First-principles data

| compound | space group | case | functional | remark | net spin moment [Bohr magnetons per atom] |
|---|---|---|---|---|---|
| rutile vanadium(IV) oxide | - | +2.4% [110]/[001] shear strain | r2SCAN | - | 0.33 |
| Ba3MnO6Sb2 | P-3m1 | under 3 GPa | r²SCAN+rVV10 | - | 0.37 |
| V2Co4PtGeSi4 | I4mm | - | SOGGA | - | 0.19 |
| Au3Cr2Cu | P4/mmm | - | PBEsol | not the ground state | 1.23 |
| C6H8Cl6Cu2N4 | P-1 | -2.4% (001) biaxial strain, out-of-plane dimension fixed | LDA | not the ground state | 0.01 |
| Sr2Fe2BiSbN | Cm | - | HSE06 | - | 0.06 |
| NiAs-type CrS | P63/mmc | on the lattice of TiS | PBEsol | - | 1.31 |
| BaBiMn2P | I4mm | - | r2SCAN | not the ground state | 0.93 |
| FeTl5Y | I4/mmm | - | r2SCAN | - | 0.00 |
| CaRuO4 | I41/amd | -2% biaxial strain in the (001) plane | HSE06 | - | 0.00 |
| Ca2VO4 | Pbam | spins ferromagnetic | rMS-RPBEl | - | 0.14 |
| KSe6U2 | Immm | - | HSE06 | doubtful: the k-mesh, or the interpolation on it, may be too coarse | 0.38 |
| NiO2Zn | Pmmm | - | AM05 | - | 0.00 |
| AgErSi | P-62m | - | PBEsol | - | 0.88 |
| CoCu10Ru | Pm | - | r2SCAN | doubtful | 0.24 |
| Zr2MnFeIr2Al2 | P-4m2 | - | SCAN+rVV10 | - | 0.54 |
| BiO3Ru | Pm-3m | - | r2SCAN | - | 0.22 |
| CrN4Ti4 | I4/m | (001) biaxial strain, ε = +3.6% | r2SCAN | - | 0.27 |
| CsIrF6 | R-3m | - | HSE06 | - | 0.25 |
| O7V2Y2 | Fd-3m | - | PBEsol | - | 0.18 |
| SnTi3 | Pm-3m | in the Sc3Sn lattice | PBEsol | - | 0.00 |
| Ruddlesden–Popper O7Sr3V2 | - | - | BEEF-vdW | - | 0.13 |
| CrMn3Te8 | R-3m | - | BEEF-vdW | - | 0.95 |
| CrGa2O8Te | Cmmm | (001) biaxial strain, ε = +2.4% | HSE06 | - | 0.17 |